{"compound": "ZnPb2O2Br2", "space_group": "C2/m", "method": "r²SCAN+rVV10 shifted to the HSE06 gap", "photon energy at which the direct absorption coefficient reaches 1 μm⁻¹ [eV]": 3.53, "computed absorption onset energy minus bandgap [eV]": 0.33, "photon energy at which the direct absorption coefficient reaches 10 μm⁻¹ [eV]": 4.29, "optical absorption coefficient for vertical transitions at a wavelength of 589 nm [per μm]": 0.00, "photovoltaic efficiency limit of a 0.5 μm film from direct optical transitions [%]": 1.1}
{"compound": "TaHfBiO6", "space_group": "P-31c", "method": "r²SCAN shifted to the HSE06 gap+SOC", "photon energy at which the direct absorption coefficient reaches 1 μm⁻¹ [eV]": 3.39, "computed absorption onset energy minus bandgap [eV]": 0.40, "photon energy at which the direct absorption coefficient reaches 10 μm⁻¹ [eV]": 4.11, "optical absorption coefficient for vertical transitions at a wavelength of 589 nm [per μm]": 0.00, "photovoltaic efficiency limit of a 0.5 μm film from direct optical transitions [%]": 1.5}
{"compound": "ThK3Cl7", "space_group": "Cm", "method": "r²SCAN+rVV10 shifted to the HSE06 gap", "photon energy at which the direct absorption coefficient reaches 1 μm⁻¹ [eV]": 6.11, "computed absorption onset energy minus bandgap [eV]": 0.11, "photon energy at which the direct absorption coefficient reaches 10 μm⁻¹ [eV]": 6.32, "optical absorption coefficient for vertical transitions at a wavelength of 589 nm [per μm]": 0.00, "photovoltaic efficiency limit of a 0.5 μm film from direct optical transitions [%]": 0.0}
{"compound": "YSF (yttrium sulfofluoride)", "space_group": "C2/m", "method": "r²SCAN shifted to the HSE06 gap", "photon energy at which the direct absorption coefficient reaches 1 μm⁻¹ [eV]": 4.46, "computed absorption onset energy minus bandgap [eV]": 0.53, "photon energy at which the direct absorption coefficient reaches 10 μm⁻¹ [eV]": 4.80, "optical absorption coefficient for vertical transitions at a wavelength of 589 nm [per μm]": 0.00, "photovoltaic efficiency limit of a 0.5 μm film from direct optical transitions [%]": 0.0}
{"compound": "Ba(AsF6)(BF4)", "space_group": "Pnma", "method": "r²SCAN shifted to the HSE06 gap", "photon energy at which the direct absorption coefficient reaches 1 μm⁻¹ [eV]": 8.91, "computed absorption onset energy minus bandgap [eV]": 0.76, "photon energy at which the direct absorption coefficient reaches 10 μm⁻¹ [eV]": 9.30, "optical absorption coefficient for vertical transitions at a wavelength of 589 nm [per μm]": 0.00, "photovoltaic efficiency limit of a 0.5 μm film from direct optical transitions [%]": 0.0}
{"compound": "CuFeF5", "space_group": "P-1", "method": "r²SCAN+U shifted to the HSE06 gap", "photon energy at which the direct absorption coefficient reaches 1 μm⁻¹ [eV]": 5.40, "computed absorption onset energy minus bandgap [eV]": 0.37, "photon energy at which the direct absorption coefficient reaches 10 μm⁻¹ [eV]": 5.73, "optical absorption coefficient for vertical transitions at a wavelength of 589 nm [per μm]": 0.00, "photovoltaic efficiency limit of a 0.5 μm film from direct optical transitions [%]": 0.0}
{"compound": "C5H9EuN2O8", "space_group": "C2221", "method": "r²SCAN+rVV10 shifted to the HSE06 gap", "photon energy at which the direct absorption coefficient reaches 1 μm⁻¹ [eV]": 3.60, "computed absorption onset energy minus bandgap [eV]": 0.04, "photon energy at which the direct absorption coefficient reaches 10 μm⁻¹ [eV]": 8.23, "optical absorption coefficient for vertical transitions at a wavelength of 589 nm [per μm]": 0.00, "photovoltaic efficiency limit of a 0.5 μm film from direct optical transitions [%]": 0.9}
{"compound": "TlLiNa2F6", "space_group": "P21/c", "method": "r²SCAN shifted to the HSE06 gap", "photon energy at which the direct absorption coefficient reaches 1 μm⁻¹ [eV]": 5.95, "computed absorption onset energy minus bandgap [eV]": 0.46, "photon energy at which the direct absorption coefficient reaches 10 μm⁻¹ [eV]": 6.19, "optical absorption coefficient for vertical transitions at a wavelength of 589 nm [per μm]": 0.00, "photovoltaic efficiency limit of a 0.5 μm film from direct optical transitions [%]": 0.0}